Calculated properties

Compound, Space group, Theory, Calculated band gap [eV]
Am2KBr6, P-31m, DFT-HSE06, 0.18
V4SiSe8, F-43m, DFT-HSE06, 0.92
TaCa5N4F2, Amm2, DFT-r2SCAN, 0.68
Hg2CuRb3Cl9, P-3m1, DFT-HSE06, 1.05